Computed values

amorphous In-Ga-O with In:Ga = 1:5, nearest metal to an H on metal at interstitial H (charge -1)
functional: HSE06 ΔSCF on r2SCAN geometries
remark: not checked against measurements; a learned potential made the glass; without the cell's charged background, about 0.2 eV higher per unit of positive charge; some sites include a lasting rearrangement of the glass; most sites probably have a lower form
Ga 2p binding energy minus its mean value in the defect-free film (averaged over 8 Ga sites): -0.52 eV
ΔE$_{B}$(Ga 2p) relative to the Ga average in the defect-free film (minimum of 8 Ga sites): -0.68 eV
Ga 2p BE shift vs. the defect-free film's Ga mean (highest of 8 sites occupied by Ga): -0.30 eV

c-BP, substitutional S impurity at the P site, defects of charge +1 at 1 × 10²⁰ cm⁻³, no scattering by free electrons or holes
functional: r2SCAN + T-matrix and Boltzmann transport
remark: this method missed its lab check on dopants that give free carriers
⟨τ$_{ph}$-def⁻¹⟩ at 1.5 THz (mass difference only): 4.2e-05 ns⁻¹
⟨τ$_{ph}$-def⁻¹⟩ at 2 THz (mass difference only): 0.00014 ns⁻¹
⟨τ$_{ph}$-def⁻¹⟩ at 3 THz (mass difference only): 0.00075 ns⁻¹
⟨τ$_{ph}$-def⁻¹⟩ at 4 THz (mass difference only): 0.0027 ns⁻¹
⟨τ$_{ph}$-def⁻¹⟩ at 6 THz (mass difference only): 0.022 ns⁻¹
⟨τ$_{ph}$-def⁻¹⟩ at 8 THz (mass difference only): 0.13 ns⁻¹

clean TiN(100) surface with an adsorbed Ir_6 cluster, energetically preferred flat adsorption geometry
functional: r2SCAN+rVV10
shortest Ir-Ir bond length in the cluster: 2.51 angstrom
min. distance to a surface nitrogen atom: 2.02 angstrom
Bader charge transfer from the cluster to the support (positive when the cluster loses electrons): -2.04 e
Σm_Hirshfeld over the cluster atoms (spin only): 0.0 μ_B
cluster/support interaction energy with the isolated cluster kept at its adsorbed geometry (positive for attraction): 15.29 eV

amorphous In-Ga-Zn oxide (In:Ga:Zn = 1:1:4), Ga atom (neighbours O at 1.92, 1.94, 1.94 and 2.03 Å; nearest metal Zn at 2.80 Å; 1.77 Å from the defect) with the most spin in its sphere at an O vacancy (charge +1; the missing O was bonded to 1 In, 1 Ga and 2 Zn; nearest metals Ga at 1.8 Å, Zn at 2.2 Å, In at 2.5 Å, Zn at 2.6 Å and Zn at 3.2 Å)
functional: HSE06 on r2SCAN geometries
remark: not checked against measurements; a learned potential made the glass; this method's Ga and In couplings were 30 to 70% too small in two measured radicals; the isotropic part lacks core polarization; this form is never the stable one in HSE06
isotropic hyperfine parameter for ⁶⁹Ga: 1709 MHz
principal value of A(⁶⁹Ga) with the smallest magnitude: 1656 MHz
⁶⁹Ga hyperfine principal value (intermediate in magnitude): 1658 MHz
largest-magnitude ⁶⁹Ga A-tensor principal component: 1812 MHz

Nb_2 cluster on monolayer MoS$_{2}$, lowest-lying isomer found, unreacted with the support
functional: HSE06+D3(BJ)//r2SCAN+rVV10
remark: the same calculation in r2SCAN+rVV10 missed its lab check
average adatom–adatom binding energy per atom of the cluster, isolated-adatom reference (positive = attractive): 0.88 eV
energy cost of splitting off one atom as an isolated adatom: 1.76 eV
binding energy per atom relative to free atoms (positive = bound): 3.73 eV

a shorted capacitor of tetragonal (P4mm) BaTiO3 (001) between Fe(001) electrodes, 17 cation planes thick, ending in TiO2, bcc Fe strained to fit the film, abrupt single-domain model, planes counted from the interface that the polarization points away from
functional: r2SCAN+rVV10
remark: not checked against measurements
polar cation–anion off-centring along the film normal in cation layer 7: 0.13 angstrom
polar cation–anion off-centring along the film normal in cation layer 8: 0.11 angstrom
polar cation–anion off-centring along the film normal in cation layer 9: 0.13 angstrom
polar cation–anion off-centring along the film normal in cation layer 10: 0.11 angstrom
polar cation–anion off-centring along the film normal in cation layer 11: 0.13 angstrom
polar cation–anion off-centring along the film normal in cation layer 12: 0.10 angstrom

monoclinic HfO$_{2}$ (P2$_{1}$/c, No. 14), substitutional Mo impurity at the Hf site, overall spin moment 0 μB when the defect charge is +2, 1 μB when it is +1
functional: HISS
remark: the host also self-traps holes; such values missed their lab check
E$_{em}$ for hole capture at q = +1 (vertical, if radiative): 1.14 eV
vertical hole photoionization energy of the defect in charge state +2: 3.19 eV

reaction N2* → 2 N* on Al-terminated θ-CuAl2(001)
functional: optB88-vdW//rev-vdW-DF2
remark: not checked against measurements; the surface itself rearranges
reaction energy relative to isolated adsorbed species, without coadsorbate interactions: -2.65 eV

Gd-doped, O-deficient anatase TiO$_{2}$ (2 Gd_Ti + 1 V_O in 12 f.u.), stress-free P1 cell, most stable atomic arrangement found, axes from the ideal anatase lattice (a ≤ b), evaluated for a single domain at 0 K with strain clamped
functional: PBEsol
remark: the same calculation in r2SCAN+rVV10 missed its lab check; the anatase cell is partly reconstructed; the cell is polar, so this may be a frozen ferroelectric's response
avg. static dielectric constant κ: 30.4
static dielectric constant ε$_{0}$ in the a direction: 26.5
static relative permittivity along the b axis: 33.9
static dielectric constant along c: 30.9

gaseous POF3, name: phosphoryl fluoride
functional: ωB97X-D3(BJ)
zero point energy (ZPE): 0.396 eV
smallest harmonic wavenumber: 329 cm^-1
ω$_{max}$ (harmonic): 1437 cm^-1

α-quartz SiO$_{2}$, complex of a Na interstitial and a substitutional C impurity at the Si site, q = +1, point group C1
functional: HSE06 at r2SCAN's lattice
average distance between the defect C atom and 3 neighboring O atoms: 1.375 angstrom

Hf dopant on the Al sublattice at the (21$\bar{3}$0)-plane 180° domain wall in wurtzite AlN, wall: IDB*, kink spacing: 2½ cells, step: motion of these kinks, biaxial strain normal to polar axis: +2%, defect charge: +1, wall area per defect: 82 Å²
functional: PBEsol on r2SCAN+rVV10 geometries
remark: not checked against measurements; uncorrected for its images' field, which can attract the wall
trapping energy of the defect at the domain wall, positive if attractive: 0.107 eV
absolute value of the defect energy difference between the two domains: 0.000 eV

CuCl2(001), top Cu atom (originally bonded to 4 Cl) carrying 1 CH3 (the surface has 1 Cl fewer), 1.67 nm² cell
functional: r2SCAN+rVV10
remark: a lower magnetic state may exist; a state may be metastable; an electron also moves, which the equation doesn't show; its electronic state is in doubt
Bader charge q of the copper atom: 0.90 e
total Bader charge on the ligands: 0.04 e
outward displacement of the Cu atom: 0.25 angstrom
shortest Cu–surface bond length: 2.19 angstrom
number of surface bonds retained by the Cu atom: 3

reaction C2* → 2 C* on Ru(0001) precovered with 11.8 F per nm², in-plane cell area 1.02 nm²
functional: harmonic transition-state theory on RPBE//rev-vdW-DF2
remark: the layer rearranges into a higher form than its reference, and a lower one may exist; the barrier may be too high, as the path starts above the reactants' lowest state
log10 of the rate constant of the forward reaction in s⁻¹ at 200 °C: -7.1
log10 of the rate constant of the forward reaction in s⁻¹ at 300 °C: -3.6
log10 of the rate constant of the forward reaction in s⁻¹ at 400 °C: -1.1

reaction Co(acac)* + O* → Co(CH3C(O)CHC(CH2)O)* + OH* on Co(0001), acac: acetylacetonate
functional: harmonic transition-state theory on rev-vdW-DF2
remark: this method missed its lab check on barriers; the barrier may be too low, as DFT didn't follow the whole path
log10 of the forward rate constant in s⁻¹ at 200 °C, per site at unit coverages: 2.5
log10 of the forward rate constant in s⁻¹ at 300 °C, per site at unit coverages: 4.3
log10 of the forward rate constant in s⁻¹ at 400 °C, per site at unit coverages: 5.5
log10(k$_{rev}$/s⁻¹) at 300 °C, per site at unit coverages: 3.5

α-PbO$_{2}$-type TiO$_{2}$ co-doped with 1 Ta on Ti sites and 1 N on O sites in 8 formula units, lowest-energy configuration found, zero stress
functional: PBEsol
remark: the same calculation in r2SCAN+rVV10 missed its lab check; these methods wrongly put other TiO2 phases below rutile; the α-PbO2-type cell's phonons weren't tested
relative phase energy E − E(rutile): -20.0 meV per formula unit

wurtzite GaN with As on 8.33% of the anion sites, stress-free, Ga48N44As4 cell, uniform polarization reversal through the layered hexagonal structure
functional: r2SCAN+rVV10
average anion displacement relative to the cations: 1.303 angstrom
Z* of an anion averaged over its travel: -2.95 e

Ir_Co in CoSi$_{2}$(111) (Si-terminated, site depth 0.7 Å)
functional: BEEF-vdW on rescaled rev-vdW-DF2 geometries
remark: the same calculation in rev-vdW-DF2 missed its lab check on pure metals; the thin clean slab is slightly more stable with its upper planes slid
formation energy of substitutional Ir on the Co site, referenced to solid Ir and ferromagnetic solid Co: -0.26 eV
segregation energy E$_{seg}$ with respect to the same type of site at a depth of 3.8 Å (negative if this site is favoured): -0.37 eV

gas-phase dissociative electron attachment e⁻ + Ti(vinyl)Cl3 → TiCl3⁻ + C2H3
functional: CCSD(T)//ωB97X-D3(BJ)
remark: not checked against measurements; some of this molecule's thresholds have a large triples correction
thermochemical threshold at 0 K: 0.76 eV

monoclinic ZrO2 (P21/c), Ge on Zr's site next to interstitial F, charge -1, on the O site with 3 Zr at 2.05 to 2.16 Å
functional: r2SCAN
remark: such values missed their lab check
O 1s binding energy shift relative to defect-free bulk in the initial-state approximation (single atom 1.6 Å from the defect centre): -0.92 eV
O 1s binding energy shift relative to defect-free bulk in the initial-state approximation (single atom 2.0 Å from the defect centre): 0.41 eV
O 1s binding energy shift relative to defect-free bulk in the initial-state approximation (single atom 2.1 Å from the defect centre): 0.41 eV
O 1s binding energy shift relative to defect-free bulk in the initial-state approximation (single atom 2.6 Å from the defect centre): 0.23 eV
O 1s binding energy shift relative to defect-free bulk in the initial-state approximation (single atom 3.0 Å from the defect centre): -0.54 eV
O 1s binding energy shift relative to defect-free bulk in the initial-state approximation (single atom 3.1 Å from the defect centre): -0.36 eV

gas-phase reaction CH2ICHO → CH2CO + HI
functional: CCSD(T)//ωB97M-V
remark: the same calculation in ωB97M-V missed its lab check on main-group barriers
activation enthalpy ΔH‡ at 298 K, one step: 218.4 kJ/mol

4H-SiC (P63mc), As on Si's site, 4H polytype, quasi-cubic (k) Si site, charge +1, no free-carrier scattering, 1e20 defects/cm³, averaged over directions
functional: r2SCAN + T-matrix and Boltzmann transport
remark: this method missed its lab check on dopants that give free carriers
lattice thermal conductivity at 300 K with defect scattering from the mass difference only: 226 W/mK

gas-phase dissociation GaH3(NCMe)⁻ → GaH3⁻ + MeCN, NCMe: acetonitrile
functional: ωB97M-V//ωB97X-D3(BJ)
remark: not checked against measurements
dissociation energy D_0: 0.50 eV

isolated system of one neutral beryllium atom and one neutral niobium atom, lowest state found, E(AB) − E(A) − E(B)
functional: scalar-relativistic LDA
remark: not checked against measurements
potential energy of interaction with the atoms 0.35 Å apart: 1003.7 eV
potential energy of interaction with the atoms 0.4 Å apart: 711.4 eV
potential energy of interaction with the atoms 0.45 Å apart: 514.3 eV
potential energy of interaction with the atoms 0.5 Å apart: 379.9 eV
potential energy of interaction with the atoms 0.6 Å apart: 219.7 eV
potential energy of interaction with the atoms 0.7 Å apart: 133.8 eV

V_O near the SiO$_{2}$/Si(001) interface, model 2, 0.3 Å into the amorphous SiO2 from interface 1, total charge 0, reaction: Si-Si + H2O → Si-OH + H-Si
functional: r2SCAN + harmonic transition-state theory
remark: one path at one site in one model; the bonds that change differ from those named; only H's modes are counted, with one too many at the saddle; no tunnelling; not checked against measurements
hydrogen-to-deuterium isotope effect on the forward reaction rate at 125 °C: 1.2
hydrogen-to-deuterium isotope effect on the forward reaction rate at 400 °C: 1.1
hydrogen/deuterium rate ratio of the back reaction at 125 °C: 0.5
hydrogen/deuterium rate ratio of the back reaction at 400 °C: 0.7

gas-phase ion-pair formation e⁻ + MgH(OEt) → Mg(OEt)⁺ + H⁻ + e⁻
functional: PBE0-D3(BJ)//ωB97X-D3(BJ)
remark: not checked against measurements
thermochemical threshold at 0 K: 9.56 eV

surface reaction Zn(C$_{2}$H$_{5}$)F_ads → Zn(C$_{2}$H$_{5}$)_ads + F_ads on single-crystal Ir(111)
functional: harmonic transition-state theory on RPBE//rev-vdW-DF2
remark: no saddle was found on the path
log10 of the rate constant of the forward reaction in s⁻¹ at 200 °C: 12.5
log10 of the rate constant of the forward reaction in s⁻¹ at 300 °C: 12.7
log10 of the rate constant of the forward reaction in s⁻¹ at 400 °C: 12.9
log10 of the reactive sticking coefficient at 300 °C: -0.3

layered hexagonal (held flat) GaN with Mg on 12.5% of the cation sites and Si on 12.5% of the cation sites, stress-free, one quasi-random Ga36Mg6Si6N48 cell
functional: r2SCAN+rVV10
remark: not checked against measurements
lattice constant a: 3.311 angstrom
c: 4.553 angstrom

CuAu-ordered GaAlAs$_{2}$, substitutional Cu impurity at the Ga site, ordered alloy
functional: HSE06
remark: this method missed its lab check
highest stable charge state: 0.00 e
lowest stable defect charge state: -2 e

amorphous In-Ga-Zn-O (In:Ga:Zn = 2:1:3), O atom (bonded to 1 In, 1 Ga and 1 Zn; 3.57 Å from the defect) at an O vacancy (charge +2; the missing O was bonded to 2 In and 2 Zn; nearest metals Zn at 2.5 Å, Zn at 2.5 Å, In at 2.5 Å, In at 3.0 Å and Zn at 3.1 Å)
functional: r2SCAN
remark: such values missed their lab check; a learned potential made the glass
¹⁷O quadrupole coupling C_Q (eQV_zz/h): 4.78 MHz
quadrupole asymmetry parameter η: 0.51

clean Si(001)-(2×1) apart from the reaction site, reaction H* + H* → H2(g) (recombinative desorption) at facing atoms of two dimer rows (Ge-H and Ge-H), A = 2.36 nm² per surface cell
functional: rev-vdW-DF2//r2SCAN+rVV10
remark: not checked against measurements; a bare dimer is flat rather than buckled in some state; a state with two lone dangling bonds may have a lower, spin-polarized form
ΔE$_{rxn}$ (separated products): 0.60 eV
ΔE(ads. products), pre-desorption reaction energy: 1.37 eV

a-In$_{2}$O$_{3}$ + 1 H2O (incorporated molecularly or as 2 OH), mean over sites beside voids, Fermi level at the conduction band minimum, against water vapour
functional: HISS
remark: a learned potential made the glass; not checked against measurements, and a related check on crystals missed; without dispersion
formation energy (charge 0, as two hydroxyls): -1.29 eV
formation energy (charge 0, as a whole molecule): -0.64 eV